Simulation summary

[PBEsol ΔSCF on r2SCAN+rVV10 geometries] HfO₂ (amorphous, 6.7 surface OH per nm²), Cl atom (in AlCl2; bonded to Al; accepting 2 H bonds from O) of the adsorbed product of the step O-H* + AlCl3 → O-AlCl2* + HCl, θ = 0.84 nm⁻² (remark: its lab check passed, but had no case like this; one small patch, and a learned potential made the glass; the product may have lower forms): core-level Cl 2p3/2 binding energy (from the vacuum level of the adsorbate-free surface, calibrated to one measured line) = 203.64 eV
[RPBE ΔSCF on r2SCAN+rVV10 geometries] bare Co(0001), Cl atom (bonded to Mo, and to 3 Co of the surface) of intact adsorbed MoOCl4, coverage 1.19 per nm² (remark: its lab check passed, but had no case like this; at best metastable, as a reacted form is lower): core-level Cl 2p3/2 binding energy (from the Fermi level, calibrated to one measured line) = 198.83 eV
[HSE06 ΔSCF on r2SCAN+rVV10 geometries] ZrO₂(1̄11) (monoclinic, clean surface), Cl atom (bonded to Si, and to Zr of the surface; one of 3 alike) of intact adsorbed Si2Cl6, θ = 0.75 nm⁻² (remark: its lab check passed, but had no case like this; at best metastable, as a reacted form is lower): core-level Cl 2p3/2 binding energy (from the vacuum level of the adsorbate-free surface, calibrated to one measured line) = 204.66 eV
[RPBE ΔSCF on r2SCAN+rVV10 geometries] bare C54-TiSi2(001), Cl atom (bonded to Ti of the surface) of reacted SiMe2Cl2 (split into C2H6ClSi (on Si and Ti) and Cl (on Ti)), coverage 0.64 per nm² (remark: its lab check passed, but had no case like this; the thin slab distorts; the surface is metastable, as it has a lower form; other products may be lower): core-level Cl 2p3/2 binding energy (from the Fermi level, calibrated to one measured line) = 198.16 eV
[HSE06 ΔSCF on r2SCAN+rVV10 geometries] clean a-Al₂O₃ slab, Cl atom (bonded to Ti; Cl-Ti 2.23 Å) of intact adsorbed TiCl4, θ = 0.90 nm⁻² (remark: its lab check passed, but had no case like this; one small patch, and a learned potential made the glass; at best metastable, as a reacted form is lower): core-level Cl 2p3/2 binding energy (from the vacuum level of the adsorbate-free surface, calibrated to one measured line) = 204.22 eV
[r2SCAN ΔSCF on r2SCAN+rVV10 geometries] clean (100) surface of TiN, Cl atom (bonded to W) of intact adsorbed WOCl4, θ = 0.86 nm⁻² (remark: its lab check passed, but had no case like this; a charge-transfer final state, so the main line may lie higher): core-level Cl 2p3/2 binding energy (from the Fermi level, calibrated to one measured line) = 197.88 eV
[PBEsol ΔSCF on r2SCAN+rVV10 geometries] pristine iridium (111) substrate, Cl atom (in Cl2MoO; bonded to Mo) of the adsorbed product of the step MoO2Cl2 → MoOCl2* + O*, θ = 0.98 nm⁻² (remark: its lab check passed, but had no case like this; the product may have lower forms): core-level Cl 2p3/2 binding energy (from the Fermi level, calibrated to one measured line) = 198.24 eV
[HSE06 ΔSCF on r2SCAN+rVV10 geometries] hydroxyl-covered hexagonal La₂O₃(0001) bearing 10.0 OH groups per square nanometer, Cl atom (bonded to La of the surface; accepting 4 H bonds from O) of reacted SiCl4 (split into Cl3Si (on O) and Cl (on La)), θ = 0.83 nm⁻² (remark: its lab check passed, but had no case like this; one of several forms of this termination; the surface is metastable, as it has a lower form; other products may be lower; a little less sure, as it converged slowly): core-level Cl 2p3/2 binding energy (from the vacuum level of the adsorbate-free surface, calibrated to one measured line) = 201.00 eV
[r2SCAN ΔSCF on HSE06 geometries] SiO₂/Si(110), added Cl atom (bonded to 1 Si at 2.03 Å; 2.4 Å into the amorphous SiO2 from the interface) at a Si dangling bond (backed by two O and one Si) with added Cl (charge 0; 1.8 Å into the amorphous SiO2 from the interface) in a stack (remark: atoms' shifts narrowly missed their lab check; one small model of the interface): core-level Cl 2p3/2 binding energy (from the valence band maximum of Si, calibrated to one measured line) = 199.03 eV
[HSE06 ΔSCF on r2SCAN+rVV10 geometries] OH-terminated bixbyite In₂O₃(111) with a bridging OH density of 3.4 nm⁻², Cl atom (bonded to In of the surface) of reacted HfCl4 (split into Cl3Hf (on In and O) and Cl (on In)), θ = 0.56 nm⁻² (remark: its lab check passed, but had no case like this; other products may be lower): core-level Cl 2p3/2 binding energy (from the vacuum level of the adsorbate-free surface, calibrated to one measured line) = 202.01 eV
[HSE06 ΔSCF on r2SCAN+rVV10 geometries] hydroxylated MgO(111), with 13.1 bridging OH per nm², Cl atom (no bond to the surface; accepting 3 H bonds from O; one of 2 alike) of reacted SiH2Cl2 (split into SiH2 (on O) and 2 × Cl (with no bond to the surface)), coverage 1.09 per nm² (remark: its lab check passed, but had no case like this; other products may be lower): core-level Cl 2p3/2 binding energy (from the vacuum level of the adsorbate-free surface, calibrated to one measured line) = 200.03 eV
[PBEsol ΔSCF on r2SCAN+rVV10 geometries] Si(111)-2×2 with adatoms plus rest atoms, clean, Cl atom (bonded to Hf; Cl-Hf 2.37 Å; one of 2 alike) of intact adsorbed HfCl4, θ = 0.65 nm⁻² (remark: its lab check passed, but had no case like this; the real surface's full reconstruction is left out; partly dissociated, with a bond stretched by over 18%; at best metastable, as a reacted form is lower): core-level Cl 2p3/2 binding energy (from the vacuum level of the adsorbate-free surface, calibrated to one measured line) = 203.52 eV
[PBEsol ΔSCF on r2SCAN+rVV10 geometries] pristine platinum (111) substrate, Cl atom (bonded to Mo, and to Pt of the surface; Cl-Mo 2.37 Å, Cl-surface Pt 2.53 Å) of intact adsorbed MoO2Cl2, θ = 0.94 nm⁻² (remark: its lab check passed, but had no case like this; partly dissociated, with a bond stretched by over 18%): core-level Cl 2p3/2 binding energy (from the Fermi level, calibrated to one measured line) = 198.24 eV
[r2SCAN ΔSCF] monoclinic ZrO₂(010) sandwiched between TiN(001) electrodes with an excess of 5.5 O atoms/nm², added Cl atom (bonded to 5 Ti at 2.45 to 2.50 Å; in the electrode's outer plane) at Cl on N's site (in the electrode's outer plane) in a stack (remark: atoms' shifts narrowly missed their lab check; one small model of the interface; the oxide's binding energies are probably too high): core-level Cl 2p3/2 binding energy (from the Fermi level, calibrated to one measured line) = 200.31 eV
[HSE06 ΔSCF on r2SCAN+rVV10 geometries] bare β-Ga2O3(010), Cl atom (in Cl3Zr; bonded to Zr, and to Ga of the surface; one of 2 alike) of reacted ZrCl4 (split into Cl3Zr (on Ga and O) and Cl (on Ga)), coverage 0.73 per nm² (remark: its lab check passed, but had no case like this; the surface is metastable, as it has a lower form; other products may be lower): core-level Cl 2p3/2 binding energy (from the vacuum level of the adsorbate-free surface, calibrated to one measured line) = 204.68 eV
[HSE06 ΔSCF on r2SCAN+rVV10 geometries] Si₀.₅Ge₀.₅(100) with Si–OH and Ge–H on every dimer, alternating sides along the dimer row, Cl atom (in Cl3Ti; bonded to Ti; accepting an H bond from O; one of 3 alike) of the adsorbed product of the step O-H* + TiCl4 → O-TiCl3* + HCl, θ = 0.82 nm⁻² (remark: its lab check passed, but had no case like this; one random arrangement of the alloy; the product may have lower forms; less sure, as electrons probably drifted into a level that the hole pulls down): core-level Cl 2p3/2 binding energy (from the vacuum level of the adsorbate-free surface, calibrated to one measured line) = 203.99 eV
[r2SCAN ΔSCF on r2SCAN+rVV10 geometries] pristine tantalum (110) substrate, Cl atom (in ClSi; bonded to Si) of reacted Si2Cl6 (split into ClSi (on Ta), 5 × Cl (on Ta) and Si (on Ta)), θ = 0.81 nm⁻² (remark: its lab check passed, but had no case like this; other products may be lower): core-level Cl 2p3/2 binding energy (from the Fermi level, calibrated to one measured line) = 198.76 eV
[r2SCAN ΔSCF on r2SCAN+rVV10 geometries] clean (101̄0) surface of GaN, Cl atom (bonded to Ta, and to Ga of the surface; one of 4 alike) of intact adsorbed TaCl5, θ = 1.01 nm⁻² (remark: its lab check passed, but had no case like this; partly dissociated, with a bond stretched by over 18%): core-level Cl 2p3/2 binding energy (from the vacuum level of the adsorbate-free surface, calibrated to one measured line) = 204.06 eV
[RPBE ΔSCF on r2SCAN+rVV10 geometries] bare Al(111), Cl atom (bonded to Al of the surface) of the adsorbed product of the step TiCl4 → TiCl3* + Cl*, coverage 0.91 per nm² (remark: its lab check passed, but had no case like this; the product may have lower forms): core-level Cl 2p3/2 binding energy (from the Fermi level, calibrated to one measured line) = 198.14 eV
[RPBE ΔSCF on r2SCAN+rVV10 geometries] pristine copper (100) substrate, Cl atom (in Cl2HSi; bonded to Si, and to Cu of the surface) of reacted SiHCl3 (split into Cl2HSi (on Cu) and Cl (on Cu)), θ = 0.99 nm⁻² (remark: its lab check passed, but had no case like this; other products may be lower): core-level Cl 2p3/2 binding energy (from the Fermi level, calibrated to one measured line) = 198.97 eV
[RPBE ΔSCF on r2SCAN+rVV10 geometries] clean NiSi(010) surface (indexed in Pnma with b as the shortest axis), Cl atom (bonded to Ge, and to Ni of the surface; one of 2 alike) of intact adsorbed GeCl4, θ = 0.89 nm⁻² (remark: its lab check passed, but had no case like this; the thin slab distorts; the surface is metastable, as it has a lower form; partly dissociated, with a bond stretched by over 18%; at best metastable, as a reacted form is lower): core-level Cl 2p3/2 binding energy (from the Fermi level, calibrated to one measured line) = 197.94 eV
[RPBE ΔSCF on r2SCAN+rVV10 geometries] pristine tungsten (110) substrate, Cl atom (in ClTi; bonded to Ti, and to W of the surface) of the adsorbed product of the step TiCl2* → TiCl* + Cl* (earlier: TiCl4 dissociates at its bond to Cl, then the fragment gives Cl to the face), θ = 0.88 nm⁻² (remark: its lab check passed, but had no case like this; the product may have lower forms): core-level Cl 2p3/2 binding energy (from the Fermi level, calibrated to one measured line) = 198.99 eV
[r2SCAN ΔSCF on r2SCAN+rVV10 geometries] clean (101̄0) surface of AlN, Cl atom (in Cl3Si; bonded to Si, and to Al of the surface; Cl-Si 2.24 Å, Cl-surface Al 2.34 Å) of the adsorbed product of the step Si2Cl6 → SiCl3* + SiCl3* (SiCl3 = trichlorosilyl), θ = 1.08 nm⁻² (remark: its lab check passed, but had no case like this; the product may have lower forms): core-level Cl 2p3/2 binding energy (from the vacuum level of the adsorbate-free surface, calibrated to one measured line) = 204.80 eV
[PBEsol ΔSCF on r2SCAN+rVV10 geometries] bare InP(110), Cl atom (bonded to P and In of the surface) of reacted ClF3 (split into Cl (on In and P), 2 × F (on In) and F (on P)), coverage 0.68 per nm² (remark: its lab check passed, but had no case like this; other products may be lower): core-level Cl 2p3/2 binding energy (from the vacuum level of the adsorbate-free surface, calibrated to one measured line) = 204.81 eV